First-principles data

According to r²SCAN, an O atom (bonded to 3 In; 2.87 Å from the defect) at an O vacancy holding one H (charge +1; as H on metal; the missing O was bonded to 1 In, 1 Ga and 2 Zn; nearest metals Ga at 1.9 Å, Zn at 2.4 Å, Zn at 2.5 Å, In at 2.8 Å and Ga at 3.3 Å) in InGaZnO₄ (amorphous, quench rate = 270 K/ps) (remark: such values missed their lab check; a learned potential made the glass) has an oxygen-17 quadrupolar coupling C_Q of 3.77 MHz and an EFG asymmetry parameter η of 0.21.